compound; symmetry; case; method; remark; lowest optical phonon frequency at Γ (imaginary shown as negative) [cm⁻¹]
CdHgSSe; P3m1; -3% biaxial strain in the (0001) plane, other dimensions held; PET-OMAD-S (machine-learned potential); -; 16.98
Pb5GeS4Se2; C2/m; -; SevenNet-l3i5 (machine-learned potential); -; -94.67
zincblende indium(III) arsenide; F-43m; biaxially strained by -3% in the (001) plane; SCAN; -; 217.1
bismuth chromite; R32; -; r²SCAN; -; 86.53
germanium monosulfide; -; two-dimensional crystal, +0.5% in-plane biaxial strain; GGA-PBE; -; 87.64
lonsdaleite (carbon); -; biaxially strained by +1% in the (0001) plane; GGA-PBEsol; -; 510.0
L12 triiron aluminide; -; -; r²SCAN; -; 245.2
Si2N2O; Cmc21; +2% biaxial strain in the (001) plane; GGA-PBEsol; -; 181.2
CuIn2AsS2; I-4m2; -; PBE+D3(BJ); doubtful: differences from other cells or methods may come from unequal k-meshes, smearings or other settings; 42.52
SrFeCO2; P4/mmm; -; SevenNet-l3i5 (machine-learned potential); -; -290.4
AlB3N2P2; P-6m2; -; DFT-LDA; -; 44.72
Sr2ZrCAs4; C2/m; -; PET-MAD-S 1.6 (machine-learned potential); -; -370.1